formula, symmetry, system, functional, specific surface energy [J/m²]
Tc2Cr3C4, "P63/mmc, no. 194", "(0001)-oriented surface, spin-restricted", r²SCAN, 3.17
W2Sn3O9, "P63/m, no. 176", (0001)-oriented surface, r²SCAN, 0.15
zirconium tungstate, "C2/c, no. 15", (001)-oriented surface, r²SCAN, 0.66
Ga2MgGeN4, "Cmc21, no. 36", (130)-oriented surface, r²SCAN, 1.78